Task: estimate the optB88-vdW//rev-vdW-DF2 result for BC/CoSi<sub>2</sub>(111) (Si-terminated) (remark: the same calculation in rev-vdW-DF2 missed its lab check).
Answer: E<sub>f</sub> [BH<sub>3</sub>(g)/CH<sub>4</sub>(g)/H<sub>2</sub>(g) reference] 1.69 eV

Q: What does r2SCAN on HSE06 geometries give for Cu substituting for Ti (Cu<sub>Ti</sub>) in rutile TiO<sub>2</sub> [P4<sub>2</sub>/mnm, no. 136] (charge -2, spin 1/2, about C2h symmetry, nucleus: Cu with 6 O at 1.97 to 2.10 Å, part of the defect and with the most spin)?
A: The integrated spin magnetization in the atom's Voronoi volume is 0.687 electrons.

Q: What does PBEsol + Landauer transport give for the hcp Ru(0001) / Si-terminated fluorite CoSi2(111) junction (listed from the bottom up, matched at 13:7 surface cells, strained by up to 1%, each crystal's close-packed rows turned from the last one's by 5°) (remark: the same calculation in r2SCAN missed its lab check on sharp joins of pure metals; an idealized interface)?
A: The resistance-area product is 1.61 fΩ m², the mean probability of electron backscattering into the lower Ru for incidence from that side is 76.0 %, the R̄ (incident from the upper CoSi<sub>2</sub>) is 52.1 % and the area-normalised Landauer conductance, G/A is 0.3989 ×10¹⁵ S/m².

Task: estimate the PBE0-D3(BJ)//ωB97X-D3(BJ) result for the gas-phase dissociative electron attachment e⁻ + SiMeBr2 → SiBr2⁻ + CH3 (remark: not checked against measurements).
Answer: thermodynamic threshold (T = 0 K) 0.63 eV

Q: What does HISS give for C substituting for N (C<sub>N</sub>) in beta-Si<sub>3</sub>N<sub>4</sub> (N site with 3 Si ligands, mean bond length 1.73 Å, net spin moment 0 μB when the charge is +1 and 1 μB when it is 0) (remark: this method missed its lab check)?
A: The ε(+/0) − E<sub>v</sub> is 1.41 eV and the E<sub>c</sub> − ε(+/0) is 5.22 eV.

Task: estimate the ωB97X-D3(BJ) result for gaseous InMe2(GeH3) (name: (germyl)dimethylindium).
Answer: distance between the central In atom and a coordinating C atom 2.150 Å, In-Ge internuclear distance 2.576 Å, θ_C-In-C 121 °, smallest angle subtended at indium by its carbon and germanium neighbours 119 ° and maximum bond angle θ(C-In-Ge) 120 °

Q: What does r2SCAN give for an O atom (bonded to 1 In, 1 Ga and 1 Zn; 3.87 Å from the defect) at interstitial H (charge -1; as a hydroxyl; nearest metals Ga at 2.3 Å, Zn at 2.6 Å, Ga at 2.7 Å, Zn at 2.9 Å and Zn at 3.3 Å) in amorphous multicomponent oxide with In, Ga and Zn cations in a mole ratio of 1:3:2 (remark: not checked against measurements; a learned potential made the glass; metals trap two of the electrons, and in HSE06 such forms are almost never as stable as charge +1; without the cell's charged background, about 0.2 eV higher per unit of positive charge; with the core hole its sign may differ)?
A: The initial-state chemical shift of the O 1s binding energy from its mean in the defect-free film is -0.91 eV and the initial-state O 1s core-level binding energy shift relative to the same atom in the defect-free structure is -0.07 eV.

Task: estimate the r2SCAN+rVV10 result for the band of the Ge-H stretch of GeH bonded to three Si (one mode per cell) at the reacting site after the step SiH3CH3(g) → SiH2CH3* + H* (at neighbouring atoms of two dimers in one row (bare Ge and bare Ge)) on (2×1) reconstruction of clean Si(001) (2.4 nm² per periodic cell) (remark: the product may have lower forms).
Answer: harmonic vibrational wavenumber ν̃ 2055 1/cm, band position with Morse anharmonic correction 1974 1/cm and harmonic wavenumber after deuteration (H → D) 1463 1/cm

Q: What does ωB97M-V//PBE0-D3(BJ) give for the gas-phase reaction Si(CH3)3(OC(CF3)(CHC(CF3)(O))) → Si(CH3)3(OH) + CF3CCC(CF3)O (remark: this method missed its lab check on main-group barriers)?
A: The ΔH‡ at 298 K for one step is 305.9 kJ mol⁻¹.

Task: estimate the a mean-field microkinetic model on optB88-vdW//rev-vdW-DF2 (worse than guessing on published processes) result for thermally driven atomic layer deposition of TiSi<sub>2</sub> on TiSi<sub>2</sub>(111) (C54 phase, Si termination) with the [Ti(N(CH<sub>3</sub>)<sub>2</sub>)4] half-cycle followed by the SiH<sub>2</sub>Cl<sub>2</sub> half-cycle (doses: 10 Pa for 2 s then 100 Pa for 10 s, with 5 s purges) (remark: this model missed its lab check; growth from the precursor alone may be false; the model has no sink for the precursor's carbon, so any that stays limits growth; saturation is unsure, as dense layers rebuild the surface; no growth of TiSi2, with solid SiC favoured; that may be false, as this functional puts deposition too far uphill; the precursor alone deposits more if its residues can form a compound).
Answer: net per-cycle Si growth at 200 °C 0.028 atoms/nm², net per-cycle Ti growth at 200 °C 0.014 atoms/nm², net per-cycle Si growth at 300 °C 0.021 atoms/nm², net per-cycle Ti growth at 300 °C 0.010 atoms/nm², net per-cycle Si growth at 400 °C 0.025 atoms/nm² and net per-cycle Ti growth at 400 °C 0.012 atoms/nm²

Task: estimate the r2SCAN result for Au substituting for Si (Au<sub>Si</sub>) in MoSi<sub>2</sub> [I4/mmm, no. 139] (rich conditions defined by equilibrium with the elemental solids or by vacancy formation energies falling to zero, other intermetallic or compound phases disregarded) (remark: not checked against measurements; may not be converged with the cell's size).
Answer: Au impurity formation energy in the Mo-rich limit, referenced to bulk Au 2.17 eV and Au impurity formation energy in the Si-rich limit, referenced to bulk Au 2.88 eV

Task: estimate the optB88-vdW//r2SCAN+rVV10 result for the reaction Mo(C6H6)2 → C12H11Mo* + H* (by C-H scission) at a full inhibitor layer of (dimethylamino)trimethylsilane (bound by SiMe3(NMe2) → SiC5H14N* + ½ H2; 2.0 per nm²) on clean W(110) surface (in-plane cell area 1.48 nm²) (remark: not checked against measurements; a structure isn't fully relaxed; no path to this product was searched; the inhibitors move aside, over an unknown barrier).
Answer: energy of the adsorbed products relative to the separated reactants -1.49 eV

Q: What does ωB97X-D3(BJ) give for gaseous Se(SH)2⁻ (doublet, anion of: bis(sulfanyl)selenium)?
A: The zero-point energy correction is 0.475 eV, the lowest harmonic frequency is 101 1/cm and the highest harmonic frequency is 2742 1/cm.

Task: estimate the RPBE on r2SCAN+rVV10 geometries result for a short-circuited IrO<sub>2</sub>(100)/AlN(0001)/IrO<sub>2</sub>(100) capacitor with a wurtzite film and O-terminated electrodes (film thickness 8 cation planes, misfit strain taken up by rutile IrO<sub>2</sub>, no domain walls) (remark: the same calculation in HSE06 missed its lab check; an electrode reconstructed; an interface reacted).
Answer: electron barrier height for polarization directed away from the interface 3.09 eV, electron injection barrier at the electrode to which the polarization points 2.84 eV, hole injection barrier at the electrode from which the polarization points away 1.24 eV and hole barrier height for polarization directed toward the interface 1.49 eV

Task: estimate the DD-r2SCAN result for Cl on C's site next to a vacancy of C in 4H-SiC [P63mc] (in its lowest form at each charge) (remark: not checked against measurements).
Answer: P<sub>min</sub> (q = +3, E<sub>F</sub> at VBM), lowest principal value of the elastic dipole tensor P<sub>ij</sub> (P > 0 for expansion) 4.3 eV, intermediate principal value of the elastic dipole tensor (positive = expansive) for charge state +3, Fermi level at the VBM 12.1 eV and largest principal value of the elastic dipole tensor in charge state +3 with the Fermi level at the VBM (positive for lattice expansion) 23.4 eV

Task: estimate the HSE06 result for a vacancy on the N sublattice (V<sub>N</sub>) in AlN (charge +2, spin 1/2, about C3v symmetry, nucleus: N with 4 Al at 1.83 to 1.92 Å, 1.83 Å from the atom with the most spin, mean of 6 alike).
Answer: p-orbital spin population in the atom's PAW sphere 0.012 electrons

Q: What does DD-PBE0 on HSE06 geometries give for the Al-F pair (Al<sub>Ga</sub>–F<sub>i</sub>) in InGaZnO<sub>4</sub> [P2/m, no. 10] (Ga and Zn ordered in rows, charge 0, spin 1/2, about C1 symmetry, nucleus: Zn with 5 O at 1.96 to 2.20 Å, 2.2 Å from the atom with the most spin) (remark: the isotropic part lacks core polarization)?
A: The ⁶⁷Zn Fermi contact parameter a is -20.5 MHz and the b(⁶⁷Zn) (hyperfine convention A∥ = a + 2b) is 1.14 MHz.

Q: What does r2SCAN give for C solutes at the asymmetric Σ75 52.2° (3 -4 0)/(2 -11 10) interface in fcc Ir (lowest-energy solute arrangement identified, 5.41 per nm²) (remark: the solute changed the boundary's structure)?
A: The min. C-Ir interatomic distance, d<sub>min</sub> is 1.93 Å, the Bader charge averaged over the carbon impurity atoms is -0.52 e and the average volume of Voronoi cells centered on C solute atoms is 11.1 Å3.

Q: What does rev-vdW-DF2 give for the band of the antisymmetric deformation of CH3 bonded to N (mixed with the umbrella of CH3 bonded to N; the higher in wavenumber of 2 such; 2 modes per cell) at the reacting site before the step NMe2* + H* → HNMe2 (earlier: HNMe2 dissociates at a bond to H) on bare Ru(0001) (1.0 nm² cell) (remark: not checked against measurements)?
A: The out-of-plane IR intensity per cell is 4.0 km/mol.

Q: What does rev-vdW-DF2//r2SCAN+rVV10 give for the reaction OH* + EtOH → OEt* + H2O (EtOH = ethanol) on SiOCH, modeled as methylated amorphous SiO<sub>2</sub> with 2.8 Si-CH<sub>3</sub> and 1.4 OH per nm² (in-plane cell area 1.45 nm²) (remark: r2SCAN+rVV10 missed its lab check on barriers; one patch of a glass that a learned potential made; the slab may have a lower form)?
A: The E<sub>TS</sub> − E<sub>IS</sub>, with the adsorbed state as initial state (IS) is 1.22 eV and the saddle-point energy relative to the isolated reactants is 0.49 eV.

Q: What does HSE06 give for interstitial O next to interstitial O in monoclinic HfO2 [P21/c] (charge +1, spin 1/2, about C1 symmetry, nucleus: O with 3 Hf at 2.07 to 2.13 Å and 1 O at 2.20 Å, 2.2 Å from the atom with the most spin)?
A: The ¹⁷O A<sub>iso</sub> is -33.1 MHz, the electron–nuclear dipolar coupling constant T for ¹⁷O (A∥ = A<sub>iso</sub> + 2T) is -30.5 MHz, the nuclear quadrupole coupling constant of ¹⁷O is -1.68 MHz, the η<sub>Q</sub> is 0.74, the integrated spin magnetization in the atom's Voronoi volume is 0.177 electrons and the l = 0 projected spin population in the atom's PAW sphere is 0.005 electrons.

Q: What does ωB97M(2)//PBE0-D3(BJ) give for the gas-phase reaction Ti(C5Me5)(OMe)3 + H2 → Ti(C5Me5)H(OMe)2 + MeOH (remark: not checked against measurements)?
A: The ΔH<sub>rxn</sub> at 298 K is 119.8 kJ mol⁻¹.

Q: What does optB88-vdW//rev-vdW-DF2 give for the reaction CO* → C* + O* on Mo(321) (remark: not checked against measurements)?
A: The surface reaction energy ΔE, each adsorbate in its own cell is -1.36 eV.

Q: What does r2SCAN-D4//ωB97X-D3(BJ) give for the gas-phase reaction Hf(CH3)2Cp2 + SiH3NHSiH3 → Hf(N(SiH3)2)(CH3)2Cp + CpH (second reactant: a molecular model of an imide bridge; surface modeled: silicon nitride) (remark: not checked against measurements)?
A: The Δ<sub>r</sub>H(298 K) is 57.8 kJ mol⁻¹.

Task: estimate the r2SCAN-D4//ωB97X-D3(BJ) result for the gas-phase dissociative ionization e⁻ + TaCl4(NMe2) → TaCl4 + NMe2⁺ + 2 e⁻ (remark: not checked against measurements; a ground state's spin is unsure; the ion is taken intact, though it has a lower isomer).
Answer: thermodynamic threshold (T = 0 K) 11.75 eV

Q: What does ωB97M-V//r2SCAN+rVV10 give for the reaction iPrOH → OiPr* + H* (by O-H scission; iPrOH = isopropanol) on amorphous Al2O3 with 7.2 OH per nm² (1.11 nm² cell) (remark: r2SCAN+rVV10 missed its lab check on barriers; one patch of a glass that a learned potential made; the slab has a lower form)?
A: The E<sub>TS</sub> − E<sub>IS</sub>, with the adsorbed state as initial state (IS) is 0.68 eV and the saddle-point energy relative to the isolated reactants is -0.58 eV.

Q: What does RPBE//r2SCAN+rVV10 give for the reaction Ga* + 3 HCOOH(g) → Ga vacancy holding 3 H + Ga(HCOO)3(g) at a top Ga atom (originally bonded to 3 O) on adsorbate-free β-Ga<sub>2</sub>O<sub>3</sub>(010) (1.37 nm² slab cell) (remark: r2SCAN+rVV10 missed its lab check on which materials etch; the surface is metastable, as it has a lower form)?
A: The net reaction energy per atom removed is -2.97 eV.

Q: What does LAK give for D019 ZrNi<sub>3</sub> [P6<sub>3</sub>/mmc, no. 194] (r2SCAN-optimized geometry)?
A: The areal ballistic conductance for transport normal to the (0001) plane is 0.296 ×10¹⁵ S/m², the areal ballistic conductance for transport normal to the (10-10) plane is 0.148 ×10¹⁵ S/m², the areal ballistic conductance for transport normal to the (11-20) plane is 0.148 ×10¹⁵ S/m² and the areal ballistic conductance for transport normal to the (10-11) plane is 0.235 ×10¹⁵ S/m².

Q: What does r2SCAN + defect scattering theory give for Ti on Zr's site in ZrSi2 [Cmcm] (remark: not checked against measurements)?
A: The orientationally averaged specific residual resistivity (dilute limit) is 1.22 μΩ cm per at.%, the dilute-limit defect resistivity per at.% for current along a is 0.863 μΩ cm per at.%, the b-axis residual resistivity per atomic percent in the dilute limit is 1.98 μΩ cm per at.% and the c-axis residual resistivity per atomic percent in the dilute limit is 0.804 μΩ cm per at.%.

Q: What does r2SCAN ΔSCF give for Ga on Zn's site next to Li on Zn's site in wurtzite ZnO [P63mc] (charge 0, atom: O with 1 Ga at 1.84 Å, 2 Zn at 1.98 Å and 1 Li at 2.06 Å, 1.8 Å from the defect) (remark: such values missed their lab check)?
A: The O 1s binding energy shift with respect to the pristine bulk is 0.19 eV, the O 1s initial-state CLS vs. defect-free bulk is 0.02 eV and the final-state term of the O 1s CLS (referenced to the defect-free bulk) is 0.17 eV.

Q: What does r2SCAN+rVV10 give for the reaction Sn* + 4 F* + 3 CH4(g) → Sn vacancy + SnF(CH3)3(g) + 3 HF(g) at a top Sn atom (originally bonded to 6 F) on (001)-oriented SnF<sub>4</sub> surface (1.65 nm² slab cell) (remark: this method missed its lab check on which materials etch)?
A: The net reaction energy per atom removed is 6.72 eV.

Task: estimate the ωB97M-V//ωB97X-D3(BJ) result for loss of NH<sub>2</sub>⁺ from gaseous CoCl<sub>2</sub>(NH<sub>2</sub>)⁺ to leave neutral CoCl<sub>2</sub> (remark: not checked against measurements).
Answer: D(0 K) 2.55 eV